Simulation summary

transition-state theory with Eckart tunneling on r2SCAN-D4//ωB97X-D3(BJ) run on gas-phase reaction TiCl4 + CH3SH → Ti(CH3S)Cl3 + HCl (remark: the same calculation in ωB97M-V missed its lab check on rates) finished: log10 of the rate constant in cm³ molecule⁻¹ s⁻¹ (100 °C, high-pressure limit) = -22.2, log10 of the rate constant in cm³ molecule⁻¹ s⁻¹ (200 °C, high-pressure limit) = -20.4, log10 of the rate constant in cm³ molecule⁻¹ s⁻¹ (300 °C, high-pressure limit) = -19.2, log10 of the rate constant in cm³ molecule⁻¹ s⁻¹ (400 °C, high-pressure limit) = -18.3
transition-state theory with Eckart tunneling on ωB97M-V//ωB97X-D3(BJ) run on vapor-phase abstraction reaction of SiH3N(CH3)2 with oxygen atoms producing SiH3N(CH2)(CH3) and OH finished: log10 of the rate constant in cm³ molecule⁻¹ s⁻¹ (100 °C, high-pressure limit) = -11.5, log10 of the rate constant in cm³ molecule⁻¹ s⁻¹ (200 °C, high-pressure limit) = -11.5, log10 of the rate constant in cm³ molecule⁻¹ s⁻¹ (300 °C, high-pressure limit) = -11.6, log10 of the rate constant in cm³ molecule⁻¹ s⁻¹ (400 °C, high-pressure limit) = -11.6